Simulation summary

Within optB86b-vdW, V2Zn2C in R-3m is found to have a V/N of 12.5 Å³ per atom. Within GGA-PBEsol, Co2AlSi in P4/mmm is found to have a V/N of 10.8 Å³ per atom. Within HSE06, ZrAg5 in P4/mmm is found to have a V/N of 18.4 Å³ per atom. Within LAK, Hf2GaO in P63/mmc is found to have a V/N of 15.6 Å³ per atom. CsIrS2 in R3m was studied in GGA-PBEsol, where its V/N equals 21.8 Å³ per atom. Within r²SCAN, ZnZrO3 in R3c is found to have a V/N of 11.7 Å³ per atom. Cd3HgSSe3 in Amm2 was studied in GGA-PBEsol, where its V/N equals 27.4 Å³ per atom. Y6InBiC2 in Fm-3m was studied in r²SCAN, where its V/N equals 23.7 Å³ per atom. WCu2Ag in P4/mmm was studied in GGA-PBEsol, where its V/N equals 13.8 Å³ per atom. Within GGA-PBEsol, Mg2Se3S in Pm (remark: doubtful: it relaxed to a cell whose proportions differ from the given one's by over 8%) is found to have a V/N of 23.4 Å³ per atom. CsAsH in P-1 was studied in HSE06, where its V/N equals 30.5 Å³ per atom. Within GGA-PBEsol, SrIn4 in I4/mmm is found to have a V/N of 28.5 Å³ per atom. Cu2IrGa in P4/mmm was studied in GGA-PBEsol, where its V/N equals 12.7 Å³ per atom. Mo4ZnGeC2 in P-6m2 was studied in PET-OMAD-S (machine-learned potential), where its V/N equals 13.0 Å³ per atom. Within SevenNet-l3i5 (machine-learned potential), LiIrSe2 in P-3m1 is found to have a V/N of 19.1 Å³ per atom. Within GFN1-xTB (tight binding), TiB3N4 in Pm is found to have a V/N of 7.2 Å³ per atom.